Q: What does r2SCAN+rVV10 give for AcHg2In in Fm-3m?
A: The formation energy is -0.55 eV per atom.

Q: What does r2SCAN+rVV10 give for Cu4TiSe4 in I-42m?
A: The formation energy is -0.56 eV per atom.

Task: estimate the r2SCAN+rVV10 result for AgI4 in P1.
Answer: formation energy -0.09 eV per atom

Q: What does r2SCAN meta-GGA give for TiTaN in P3m1?
A: The formation energy is -1.27 eV per atom.

Q: What does r2SCAN+D4 give for Cd3Br2 in Fddd?
A: The formation energy is -0.45 eV per atom.

Q: What does r2SCANh give for La3Ga5SiO14 in P3?
A: The formation energy is -2.83 eV per atom.

Q: What does r2SCAN meta-GGA give for Sc3Ir2 in P-3m1?
A: The formation energy is -0.93 eV per atom.

Task: estimate the r2SCAN meta-GGA result for CaAlGe2 in P-3m1.
Answer: formation energy -0.50 eV per atom

Task: estimate the r2SCAN meta-GGA result for YAlSe3 in Pnma.
Answer: formation energy -1.50 eV per atom

Task: estimate the PBE0 result for Ca4TiSn3Si4O20 in P-1.
Answer: formation energy -2.75 eV per atom

Q: What does r2SCAN meta-GGA give for MnFeB2 in Pmc21?
A: The formation energy is -0.37 eV per atom.

As measured, AgNO3 (Pbca) has a formation enthalpy of -124.4 kJ/mol (298 K).
Q: What does r2SCAN meta-GGA give for AgNO3 (lunar caustic) in R3c?
A: The formation energy is -0.30 eV per atom.

Task: estimate the r2SCAN+U result for CuNiO2 in C2/m.
Answer: formation energy -1.01 eV per atom

Experimentally, CaSiO3 (C2/c) has a formation enthalpy of -1628.7 kJ/mol (pseudowollastonite, 298.15 K).
Task: estimate the r2SCAN meta-GGA result for two-layer pseudowollastonite (CaSiO3) in C2/c.
Answer: formation energy -3.26 eV per atom

Task: estimate the DFT (PBEsol) result for La2CdGe3 in Pnma.
Answer: formation energy -0.71 eV per atom

Q: What does HSE06+D3 give for Cs5BiO in Immm?
A: The formation energy is -0.74 eV per atom.